Cd4HgSeTe4 (Cm)
functional: PET-MAD-S 1.6 (machine-learned potential)
volume: 34.0 Å³/atom

SrIn2SnO6 (R-3)
functional: r²SCAN+rVV10
mean electron effective mass: 0.33 m_e

Ca3PdCu (010) surface (P21/m), 4.2 Å thick
functional: PET-MAD-S 1.6 (machine-learned potential)
surface energy: 0.71 J/m2

Rb2CoSe2 (Ibam)
functional: r²SCAN+rVV10
remark: not the ground state
largest spin moment on one atom: 2.479 μB

Nb2W5C2N5 (P-6m2), Zr substituting for W (site 1 of 3), 6.67% Zr
functional: MGGAC
density of states within about 0.4 eV of the Fermi level: 0.297 states/eV per atom

Sn2TiO4 (P42/mbc), Cd substituting for Ti, 1 in 4
functional: DFT-PBEsol
lattice constant a: 8.339 Å
lattice constant c: 6.130 Å
mean distance from the doped site to its 6 nearest neighbours: 2.249 Å
change in volume per atom: 0.289 %

Mg2MnNi3 (P63/mmc)
functional: HISS
density of states within about 0.4 eV of the Fermi level: 0.317 states/eV per atom
spin polarisation near the Fermi level: -24.15 %
largest spin moment on one atom: 4.019 μB

wurtzite ZnO (P63mc), Nb substituting for Zn, 1 in 18
functional: DFT (r2SCAN)
substitution energy: 1.02 eV

Hf2Ti3N4 (P-3m1), C_N (site 2 of 2), site fraction 1/16
functional: DFT-PBEsol
substitution energy: 1.66 eV

Ge3Se4 (110) surface (C2/m), 7.1 Å thick
functional: hybrid DFT (HSE06)
remark: doubtful: it includes the strain energy of another functional's geometry
surface energy: 0.15 J/m2

PtNi3GeSi3 (R3), neutral V_Si, pure-element reservoirs, 32-atom supercell
functional: DFT (r2SCAN)
formation energy: -1.41 eV

Ti4NbNi3Ge4 (Pm), neutral V_Ni (3-fold site), periodic cell with 24 atoms
functional: AM05
density of states within about 0.4 eV of the Fermi level: 0.745 states/eV per atom

LaNiO3 (R-3c), Pb substituting for Ni, 1 in 8
functional: DFT (r2SCAN)
density of states within about 0.4 eV of the Fermi level: 0.251 states/eV per atom

isoferroplatinum (FePt3)
functional: hybrid DFT (HSE06)
density of states within about 0.4 eV of the Fermi level: 0.375 states/eV per atom
spin polarisation near the Fermi level: -13.88 %
largest spin moment on one atom: 3.833 μB
measured: ordered moment 3.3 μB (Cu3Au type, for Fe, atomically ordered, neutron diffraction)

TaV2Ge2 (P4/mbm)
functional: MS0
calculated band gap: 0.00 eV

MgCd3Hg4Te8 (Pm), Zn_Hg (site 1 of 4), site fraction 1/8
functional: DFT (r2SCAN)
lattice constant a: 7.971 Å
lattice constant b: 4.611 Å
lattice constant c: 15.13 Å
mean distance from the doped site to its 4 nearest neighbours: 2.688 Å
change in volume per atom: -1.349 %